Calculated properties

With DFT-LDA, we obtain for a neutral Al vacancy in SrAl2As2 (space group P63/mmc) (40-atom cell, from the pure elements) (remark: doubtful: it includes the strain energy of another functional's geometry) a formation enthalpy of 2.9 eV.
Calculations on a neutral Ta-on-Rh antisite in Ta3V3Rh2 (space group R32) (32-atom cell, from the pure elements) with HSE06 hybrid DFT (remark: doubtful: it includes the strain energy of another functional's geometry) yield a formation enthalpy of 2.0 eV.